DFT results

compound, system, method, remark, "Ru 3d5/2 core-level binding energy (CLBE, Fermi-level reference, aligned to one measured peak) [eV]", ruthenium 3d5/2 core-electron binding energy shift (ΔCEBE) from the same level in the substrate [eV], initial-state component of the Ru 3d5/2 binding energy shift with respect to the substrate line [eV], final-state contribution to the Ru 3d5/2 core-level shift relative to the substrate peak [eV]
"Ru(0001), with a full layer of H in fcc hollows", "surface Ru atom (bonded to 2 H and 9 Ru; level with the adsorbate-free surface's top heavy atom; one of 3 alike) beside reacted Ta(NMe2)5 (turned into C10H31N5Ta (with H from the slab, with no bond to the surface)), coverage 0.99 per nm²", r²SCAN ΔSCF on r²SCAN+rVV10 geometries, "its lab check passed, but had no case like this; other products may be lower", 279.72, -0.28, -0.22, -0.06